r2SCAN on r2SCAN+rVV10 geometries run on bare amorphous InGaZnO4, Cl atom (bonded to 2 Zn of the surface) of reacted SiMe3Cl (split into C3H9Si (on O) and Cl (on Zn)), coverage 0.86 per nm² (remark: one small patch, and a learned potential made the glass; other products may be lower) finished: ground-state Bader charge of Cl = -0.64 e, Bader charge of Cl with the core hole (hole charge included) = 0.06 e, gain in QTAIM electron population of the adsorbate due to the core hole (exaggerates the charge transfer) = 0.28
r2SCAN on r2SCAN+rVV10 geometries run on Ru(0001), with a quarter layer of O in hcp hollows (2×2), Cl atom (bonded to 3 Ru of the surface; one of 2 alike) of reacted Cl2 (split into 2 × Cl (on Ru)), coverage 0.99 per nm² (remark: other products may be lower) finished: ground-state Bader charge of Cl = -0.41 e, Bader charge of Cl with the core hole (hole charge included) = 0.00 e, gain in QTAIM electron population of the adsorbate due to the core hole (exaggerates the charge transfer) = 0.60, max–min spread in initial-state Cl 2p3/2 chemical shifts among like atoms = 0.17 eV
r2SCAN on r2SCAN+rVV10 geometries run on bare Mo(110), Cl atom (in Cl3Si; bonded to Si) of the adsorbed product of the step SiCl4 → SiCl3* + Cl*, coverage 0.89 per nm² (remark: the product may have lower forms) finished: ground-state Bader charge of Cl = -0.74 e
r2SCAN on r2SCAN+rVV10 geometries run on hydroxylated (11̄02)-oriented α-Al₂O₃ slab with 4.1 singly coordinated and 4.1 bridging OH groups per nm², Cl atom (in Cl3Hf; bonded to Hf, and to Al of the surface; accepting an H bond from O; one of 2 alike) of the adsorbed product of the step O-H* + HfCl4 → O-HfCl3* + HCl, θ = 0.82 nm⁻² (remark: the product may have lower forms) finished: ground-state Bader charge of Cl = -0.71 e, Bader charge of Cl with the core hole (hole charge included) = 0.01 e, gain in QTAIM electron population of the adsorbate due to the core hole (exaggerates the charge transfer) = 0.19, max–min spread in initial-state Cl 2p3/2 chemical shifts among like atoms = 0.10 eV